DFT results

r2SCAN ΔSCF on r2SCAN+rVV10 geometries run on bare Rh(111) surface, surface Rh atom (bonded to 9 Rh, and to 2 C of the adsorbate; 0.2 Å above the adsorbate-free surface's top heavy atom; one of 2 alike) beside intact adsorbed thiophene, surface coverage 1.01 nm⁻² (remark: its lab check passed, but had no case like this; at best metastable, as a reacted form is lower) finished: Fermi-referenced Rh 3d5/2 XPS binding energy calibrated to a single measured peak = 307.28 eV, Rh 3d5/2 relative binding energy (substrate line set to zero) = 0.06 eV, initial-state component of the Rh 3d5/2 binding energy shift with respect to the substrate line = -0.22 eV, final-state contribution to the Rh 3d5/2 core-level shift relative to the substrate peak = 0.28 eV